Computed values

Within r2SCAN+rVV10, copper sulfate (P2$_1$/m) is found to have a m*$_e$ (∥ layers) of 15 m_e, an electron DOS effective mass of 25 m_e, a 300 K effective density of conduction-band states N$_C$ of 3.2e+21 per cm³, an energy offset of the next same-spin conduction band of 0.00 eV, a hole effective mass of 7.6 m_e and an in-plane hole effective mass of 5.7 m_e.
Ge1 La3 Sb1 (Cmcm) was studied in r2SCAN+rVV10, where its first-neighbor distance r(La–Ge) equals 2.96 angstrom and its first-neighbor distance r(La–Sb) equals 3.34 angstrom.
Within r²SCAN, Si1 Y1 Zn1 (P$\bar{6}$m2) is found to have a 4d-projected electron count per Y site in the occupied bands of 2.3, a centre of gravity of the occupied Y 4d states with respect to the Fermi energy of -2.25 eV, a 3d-projected electron count per Zn site in the occupied bands of 9.9, a centre of gravity of the occupied Zn 3d states with respect to the Fermi energy of -7.77 eV, a 3p-projected electron count per Si site in the occupied bands of 3.6 and a centre of gravity of the occupied Si 3p states with respect to the Fermi energy of -2.80 eV.
Nb4SiSb2 (I4/mcm) was studied in r²SCAN, where its V$_{zz}$(Sb) equals 6.57 ×10²¹ V/m², its quadrupole asymmetry parameter for antimony equals 0.29, its magnitude of the Sb quadrupole coupling constant equals 86.2 MHz and its highest-frequency Sb NQR line equals 25.4 MHz.
Ga1 Ge3 La2 (Pmm2) was studied in r²SCAN, where its wavelength of the reflectance dip equals 420 nm and its reflectivity at the dip equals 44 %.
Cr2 Li2 Mn1 O24 P6 Ti2 (P$\bar{1}$) was studied in r2SCAN+U, where its V$_{zz}$(Ti) equals -1.09 ×10²¹ V/m², its quadrupole asymmetry parameter for titanium equals 0.38, its magnitude of the Ti quadrupole coupling constant equals 6.54 MHz and its highest-frequency Ti NQR line equals 1.38 MHz.
Within r²SCAN, Ni1 Pd2 Sb4 (C2/m) is found to have a mean Bader effective charge Q$_B$ of Ni of -0.18 e, a mean Bader effective charge Q$_B$ of Pd of -0.48 e and a mean Bader effective charge Q$_B$ of Sb of 0.28 e.
Nb1 O8 Se2 Y1 (Cmce) was studied in r²SCAN, where its 4d-projected electron count per Y site in the occupied bands equals 1.1, its mean energy of the filled yttrium 4d states measured from the valence band edge equals -4.15 eV, its 4d-projected electron count per Nb site in the occupied bands equals 2.5, its mean energy of the filled niobium 4d states measured from the valence band edge equals -3.79 eV, its 4p-projected electron count per Se site in the occupied bands equals 2.0 and its mean energy of the filled selenium 4p states measured from the valence band edge equals -5.61 eV.